{"compound": "Pm-3m CsPbBr3(110) on Fm-3m PbS(110), fit 2", "method": "r²SCAN+rVV10 with HSE06 band edges", "Ev(CsPbBr₃) - Ev(PbS) [eV]": -0.186, "Ec(CsPbBr₃) - Ec(PbS) [eV]": 0.393}
{"compound": "Zn0.3125Cd0.6875Se/Zn0.25Mg0.75Se0.75Te0.25 on Zn0.375Cd0.625Se(001)", "method": "HSE06+SOC", "Ec(Zn₀.₂₅Mg₀.₇₅Se₀.₇₅Te₀.₂₅) - Ec(Zn₀.₃₁₂₅Cd₀.₆₈₇₅Se) [eV]": 0.918, "Ev(Zn₀.₃₁₂₅Cd₀.₆₈₇₅Se) - Ev(Zn₀.₂₅Mg₀.₇₅Se₀.₇₅Te₀.₂₅) [eV]": 0.118, "calculated bandgap of Zn₀.₃₁₂₅Cd₀.₆₈₇₅Se [eV]": 1.57, "calculated bandgap of Zn₀.₂₅Mg₀.₇₅Se₀.₇₅Te₀.₂₅ [eV]": 2.61}
{"compound": "In0.8125Ga0.1875As/Al0.625Ga0.375As0.4375Sb0.5625 on In0.75Al0.25As(001)", "method": "HSE06+SOC", "Ec(Al₀.₆₂₅Ga₀.₃₇₅As₀.₄₃₇₅Sb₀.₅₆₂₅) - Ec(In₀.₈₁₂₅Ga₀.₁₈₇₅As) [eV]": 1.15, "Ev(In₀.₈₁₂₅Ga₀.₁₈₇₅As) - Ev(Al₀.₆₂₅Ga₀.₃₇₅As₀.₄₃₇₅Sb₀.₅₆₂₅) [eV]": -0.157, "calculated bandgap of In₀.₈₁₂₅Ga₀.₁₈₇₅As [eV]": 0.406, "calculated bandgap of Al₀.₆₂₅Ga₀.₃₇₅As₀.₄₃₇₅Sb₀.₅₆₂₅ [eV]": 1.40}
{"compound": "Ti(10-11) [P6₃/mmc] on CsCl(110) [Pm-3m]", "method": "r²SCAN+rVV10", "shortest film–substrate distance [Å]": 2.60, "interface dipole barrier [eV]": 2.89}
{"compound": "P63/mmc Tc(10-10) on Fm-3m MgO(100)", "method": "r²SCAN+rVV10 with HSE06 band edges", "remark": "this method failed a lab check: a barrier's change between two metals on one substrate", "ΦBn [eV]": 3.27, "ΦBp [eV]": 3.42}
{"compound": "Pm-3m TiIr3(110) on Pnma CaZrO3(010), fit 2", "method": "r²SCAN+rVV10", "shortest film–substrate distance [Å]": 1.91, "interface dipole barrier [eV]": 0.898}
{"compound": "NiAl(110) bonded to VC(110)", "method": "r²SCAN+rVV10", "work of separation (WoS) [J/m²]": 3.86, "metal–substrate work of adhesion Wa (not exceeding 2σ_metal) [J/m²]": 3.86, "angle of contact [°]": 21.4, "film–substrate separation [Å]": 1.78}
{"compound": "Mg deposited on SiGe(110)", "method": "r²SCAN with HSE06 band edges", "ΦBn [eV]": 0.628, "ΦBp [eV]": 0.406}
{"compound": "Fm-3m NaBr(100) on F-43m BeTe(110)", "method": "r²SCAN+rVV10 with HSE06 band edges", "Ev(NaBr) - Ev(BeTe) [eV]": -2.36, "Ec(NaBr) - Ec(BeTe) [eV]": 0.596}
{"compound": "Fm-3m CaS(100) on F-43m CdS(100), fit 2", "method": "r²SCAN+rVV10", "work of interfacial separation [J/m²]": 0.867, "shortest film–substrate distance [Å]": 2.75, "interface dipole barrier [eV]": -1.10}
{"compound": "RbBr(110) [Fm-3m] on RbO(001) [Immm]", "method": "r²SCAN+rVV10", "work of interfacial separation [J/m²]": 0.144, "shortest film–substrate distance [Å]": 3.36, "interface dipole barrier [eV]": -0.00740}
{"compound": "Sr₂In₂O₅(100) [Ima2]/PbZrO₃(001) [Pbam] heterostructure", "method": "r²SCAN+rVV10 with HSE06 band edges", "Ev(Sr₂In₂O₅) - Ev(PbZrO₃) [eV]": 2.42, "Ec(Sr₂In₂O₅) - Ec(PbZrO₃) [eV]": 1.18}